Calculated properties

## Al (Fm-3m)
DFT-r2SCAN results
density of states within about 0.2 eV of the Fermi level: 0.351 states/eV per atom
mean Fermi velocity: 15.38 10⁵ m/s

## TaZn7 (Fm-3m), -1.5% uniaxial strain along [111]
SCAN results
density of states within about 0.2 eV of the Fermi level: 0.242 states/eV per atom

## V2CrRuN4 (P3m1), -1.2% uniaxial strain along [1-100]
DFT-PBEsol results
density of states within about 0.2 eV of the Fermi level: 0.595 states/eV per atom
energy relative to the unstrained cell: 2.005 meV/atom
uniaxial stress, positive in tension: -6.222 GPa

## Nb3B2 (P4/mbm), (001) plane strained biaxially by +2.4%, remaining dimensions unchanged
DFT-r2SCAN results
density of states within about 0.2 eV of the Fermi level: 0.268 states/eV per atom
energy relative to the unstrained cell: 26.38 meV/atom
mean in-plane stress, positive in tension: 13.39 GPa

## Sn2SiPTe2 (P-4m2)
MS1 results
density of states within about 0.2 eV of the Fermi level: 0.508 states/eV per atom

## LiUFe4As4 (Cmmm)
DFT-PBEsol results
remark: doubtful
density of states within about 0.2 eV of the Fermi level: 0.984 states/eV per atom
largest spin moment on one atom: 1.729 μB

## Mo2B (P-31m)
GAM results
density of states within about 0.2 eV of the Fermi level: 0.568 states/eV per atom

## MgPd3Cu2 (P-3m1), +4.5% biaxial strain in the (10-10) plane
DFT (LDA) results
remark: doubtful: the k-mesh, or the interpolation on it, may be too coarse
density of states within about 0.2 eV of the Fermi level: 0.231 states/eV per atom

## Zr2InC MAX phase
SG4 results
density of states within about 0.2 eV of the Fermi level: 0.279 states/eV per atom

## Zr2Fe3Ni (R-3m)
DFT-PBEsol results
remark: not the ground state
density of states within about 0.2 eV of the Fermi level: 1.107 states/eV per atom
spin polarisation near the Fermi level: -4.61 %
largest spin moment on one atom: 1.140 μB

## ScNiCr2O6 (R3), -3.6% strain applied along the [11-20] axis
SOGGA results
density of states within about 0.2 eV of the Fermi level: 0.486 states/eV per atom
spin polarisation near the Fermi level: 99.95 %
largest spin moment on one atom: 2.468 μB

## Ni3Al5 (C2/m), (001) in-plane biaxial strain of -3%
DFT-r2SCAN results
density of states within about 0.2 eV of the Fermi level: 0.309 states/eV per atom
energy relative to the unstrained cell: 14.44 meV/atom
mean in-plane stress, positive in tension: -5.727 GPa

## MoCr3Al2C2 (P3m1), +1% biaxial strain in the (10-10) plane, other dimensions held
HSEsol results
density of states within about 0.2 eV of the Fermi level: 0.343 states/eV per atom
energy relative to the unstrained cell: 3.765 meV/atom
mean in-plane stress, positive in tension: 5.393 GPa

## Hf3Ni3Ge2Si (P-62m), +3.6% biaxial strain in the (10-10) plane, other dimensions held
DFT-r2SCAN results
density of states within about 0.2 eV of the Fermi level: 0.476 states/eV per atom
mean in-plane stress, positive in tension: 12.05 GPa

## FeCo3Pt3 (Cm)
DFT-PBEsol results
density of states within about 0.2 eV of the Fermi level: 0.953 states/eV per atom
spin polarisation near the Fermi level: -50.64 %
largest spin moment on one atom: 2.796 μB

## Sc4ZrCd5 (P4/mmm)
DFT-r2SCAN results
density of states within about 0.2 eV of the Fermi level: 0.886 states/eV per atom
shear modulus (Hill average): 36.96 GPa
Young's modulus (Hill average): 95.71 GPa
elastic constant C11: 99.65 GPa
elastic constant C12: 65.99 GPa
elastic constant C13: 68.01 GPa

## Ti3Sn (Pm-3m), (110) plane strained biaxially by +2.4%, remaining dimensions unchanged
MS-B86bl results
density of states within about 0.2 eV of the Fermi level: 1.343 states/eV per atom
mean Fermi velocity: 1.749 10⁵ m/s
energy relative to the unstrained cell: 15.58 meV/atom
mean in-plane stress, positive in tension: 6.015 GPa

## TaV5Rh2 (P-4m2), (001) in-plane biaxial strain of +1%
BEEF-vdW results
remark: doubtful: the average over energy may be far from the value at the Fermi level itself, and can even change the other way
density of states within about 0.2 eV of the Fermi level: 0.880 states/eV per atom

## Au2AgSn4 (R-3m), at 4.5 GPa
DFT-r2SCAN results
density of states within about 0.2 eV of the Fermi level: 0.364 states/eV per atom

## Rh2Cu3 (R-3m)
AM05 results
density of states within about 0.2 eV of the Fermi level: 0.842 states/eV per atom

## Ni2AgAl4 (R3m)
DFT-HSE06 results
density of states within about 0.2 eV of the Fermi level: 0.328 states/eV per atom

## MoSTe (R-3m), with the lattice vectors of TiSTe
r2SCAN+rVV10 results
density of states within about 0.2 eV of the Fermi level: 0.382 states/eV per atom

## Hf (Im-3m)
LDA+SOC results
density of states within about 0.2 eV of the Fermi level: 1.913 states/eV per atom
mean Fermi velocity: 3.909 10⁵ m/s

## BaMgNi5P2 (P4/mmm), +0.5% uniaxial strain along [110]
DFT (LDA) results
density of states within about 0.2 eV of the Fermi level: 0.670 states/eV per atom

## Co2WGe2 (I4/mmm)
DFT-HSE06 results
density of states within about 0.2 eV of the Fermi level: 0.405 states/eV per atom
shear modulus (Hill average): 63.38 GPa
Young's modulus (Hill average): 173.7 GPa
elastic constant C11: 290.4 GPa
elastic constant C12: 198.5 GPa
elastic constant C13: 171.0 GPa

## ordered Ta0.5Nb0.5RuCu2 (Pmm2), ε = +2% along [001], all other strain components zero
DFT-PBEsol results
density of states within about 0.2 eV of the Fermi level: 0.692 states/eV per atom
energy relative to the unstrained cell: 3.986 meV/atom
uniaxial stress, positive in tension: 4.915 GPa

## YFe2Al2 (I4/mmm)
DFT-HSE06 results
remark: doubtful: it relaxed to a cell whose proportions differ from the given one's by over 8%
density of states within about 0.2 eV of the Fermi level: 0.535 states/eV per atom
spin polarisation near the Fermi level: -8.10 %
elastic constant C11: 109.1 GPa
elastic constant C12: 77.47 GPa
elastic constant C13: 55.55 GPa
elastic constant C33: 111.8 GPa

## ordered Ta0.5Nb0.5W (Pmmm), (001) in-plane biaxial strain of -1.5%
SG4 results
density of states within about 0.2 eV of the Fermi level: 0.650 states/eV per atom
mean Fermi velocity: 7.206 10⁵ m/s
energy relative to the unstrained cell: 9.026 meV/atom
mean in-plane stress, positive in tension: -5.881 GPa

## InPd6Te (P4/mmm), +1% strain applied along the [110] axis
optB86b-vdW results
density of states within about 0.2 eV of the Fermi level: 0.527 states/eV per atom

## Ti3Ge (Pm-3n)
WC results
density of states within about 0.2 eV of the Fermi level: 1.484 states/eV per atom

## CoRh (Pnma), with the lattice vectors of CoNi
DFT-PBEsol results
density of states within about 0.2 eV of the Fermi level: 1.409 states/eV per atom
spin polarisation near the Fermi level: 15.51 %
largest spin moment on one atom: 1.060 μB

## CePt4In (F-43m)
r2SCAN+SOC results
density of states within about 0.2 eV of the Fermi level: 0.835 states/eV per atom